Computed values

Mn3CuAl4 [Pmmm], -1.2% biaxial strain in the (001) plane by BLYP → density of states within about 0.2 eV of the Fermi energy 0.800 states/eV per atom, spin polarization P close to the Fermi level -50.38 %, largest atomic spin magnetic moment 1.829 μ_B
BaPdP2 [Cmcm, orthorhombic] by TM → density of states within about 0.2 eV of the Fermi energy 0.350 states/eV per atom
Pt2Se3 [R-3m, rhombohedral], -1% (0001) biaxial strain by GFN1-xTB (tight binding) → density of states within about 0.2 eV of the Fermi energy 0.310 states/eV per atom
Sc4AuCu2Zn [R-3m] by WC → density of states within about 0.2 eV of the Fermi energy 0.780 states/eV per atom